When substitutional As on the N site (As_N) in β-N4Si3 (charge state +2, arsenic relaxed from the 6h nitrogen site to an interstitial-like position next to the vacancy) is calculated with HSE06, the on-site force constant of As (softest direction) is 9.8 eV/Å², the on-site force constant of As (intermediate direction) is 9.9 eV/Å² and the on-site force constant of As (stiffest direction) is 17.0 eV/Å².
We ran r2SCAN on substitutional As on the N site (As_N) in w-AlN (q = +1, spin S = 1/2) and found that its on-site force constant of As (softest direction) is 13.5 eV/Å², its on-site force constant of As (intermediate direction) is 20.0 eV/Å² and its on-site force constant of As (stiffest direction) is 20.0 eV/Å².